Calculated properties

Formula, Method, Remark, Result
cubic LiZn (110)/D03 LaMg₃ (110) interface, r²SCAN+rVV10, -, ideal work of separation (W_sep) 1.78 J/m2; shortest nearest-neighbor distance across the interface 2.69 Å; CPD 0.22 eV
Pm-3m RuAl(100) on P63/m Si3N4(10-10), r²SCAN+rVV10, this method failed a lab check: work of separation, ideal work of separation (W_sep) 3.71 J/m2